Q: What does r²SCAN give for C on S's site in 2H-MoS2 (P63/mmc) (2H polytype, at the measured lattice, charge -1, C3v symmetry)?
A: The average distance between the defect C atom and 3 neighboring Mo atoms is 2.043 Å and the net integrated spin magnetization is 1 μB.